A Zn atom (neighbours O at 1.85, 1.93, 2.02 and 2.07 Å; nearest metal Ga at 2.93 Å) in InGaZnO<sub>4</sub> in the amorphous state (defect-free, quenched sample 4) was studied in DFT-r2SCAN (remark: not checked against measurements; a learned potential made the glass), where its Zn 1s BE shift (initial state only) vs. mean Zn BE of the defect-free film equals -0.06 eV.